Calculated properties

Formula  Case  Method  Remark  Leading-edge position of the O K-edge XAS at σ_abs = 0.25 Mb [eV]  Intensity-weighted mean energy of the O K-edge absorption (528–548 eV) [eV]  E_peak (O K-edge XAS, peak 1 of 3) [eV]  O K-edge XAS peak position (peak 2 of 3) [eV]  O K-edge photoabsorption peak location (no. 3 of 3) [eV]
InGaZnO4 (amorphous, quench rate = 270 K/ps)  O atom (neighbours Ga at 1.83 Å (which has 4 O), Zn at 2.07 Å (4 O), Zn at 2.07 Å (3 O), In at 2.14 Å (6 O); 3.06 Å from the defect) at an O vacancy (charge +2; the missing O was bonded to 1 In, 1 Ga and 1 Zn; nearest metals Zn at 2.1 Å, In at 2.5 Å, Ga at 3.0 Å, Ga at 3.1 Å and Ga at 3.5 Å), 1 eV broadening, energy scale calibrated to ZnO's measured peak  r2SCAN with a full core hole  such values missed their lab check; a learned potential made the glass  532.39  538.68  534.8  538.2  541.0